First-principles data

Formula  System  Theory  Remark  X-ray absorption cross-section σ at O K-edge peak 1 of 2 [Mb]  O K-edge XANES peak height (absolute cross section, 2nd of 2 peaks) [Mb]
amorphous InGaZnO4 (cooled at 3 K/ps)  O atom (neighbours Ga at 1.86 Å (which has 4 O), Ga at 1.88 Å (4 O), Ga at 1.88 Å (4 O)), defect-free, quenched sample 3, 1 eV broadening, energy scale calibrated to ZnO's measured peak  LAK with a full core hole on r2SCAN geometries  not checked against measurements; a learned potential made the glass  1.48  1.17